Computed values

HgLiPtV (F4̄3m, #216) | HSE12+SOC | volume 14.9 Å³ per atom
Mo₄ScV (C2/m, #12) | r²SCAN | density of states within about 0.2 eV of the Fermi level 0.780 states/eV per atom
SnCd2STe2 (P-3m1) | r²SCAN | density of states within about 0.2 eV of the Fermi level 0.143 states/eV per atom
Fe₂Ga₅InLu₈ (I4/mmm, #139) | r²SCAN | formation energy -0.40 eV per atom
TiMnAs (P-62m), spins parallel | LDA+SOC | largest spin moment on one atom 0.390 μB | largest orbital moment on one atom, in size 0.002 μB
AgPt₆Zr (P4/mmm, #123), (001)-plane biaxial strain: +2.4% | HSE06 | calculated band gap 0.00 eV
Y4GeBiSe2 (Cmmm) | r²SCAN | volume 26.3 Å³ per atom
Hf₂PbV (P4/mmm, #123) | GGA-PBEsol | volume 19.6 Å³ per atom
Al₄AsGaP₄ (R3m, #160) | r²SCAN | density 2.992 g/cm³ | mean distance to the nearest neighbour 2.374 Å | lattice constant a 3.895 Å | lattice constant c 47.72 Å | mean distance from the As site to its 4 nearest neighbours 2.424 Å
In2F3 (C2/m), +1.5% biaxial strain in the (001) plane | HSE06 | calculated smallest direct gap 2.971 eV | energy relative to the unstrained cell 1.078 meV/atom | mean in-plane stress, positive in tension 0.700 GPa
Hf₃Se₈Ta (P3̄m1, #164) | rev-vdW-DF2 | density of states within about 0.4 eV of the Fermi level 0.257 states/eV per atom
GeSSe₃Sn (P2₁/m, #11) | HSE06+D3 | lattice constant a 6.298 Å | lattice constant b 3.659 Å | lattice constant c 12.63 Å | density 5.253 g/cm³ | mean distance to the nearest neighbour 2.528 Å | β of the conventional cell 90.31 °